First-principles data

DFT-PBEsol predicts that N diffusion along the Σ11 (332)[1-10] symmetric tilt grain boundary in bcc Mo (remark: the same calculation in r2SCAN missed its lab check) has a segregation energy from the Mo lattice interior, most stable bulk site as reference (negative = stable segregation) of -2.27 eV.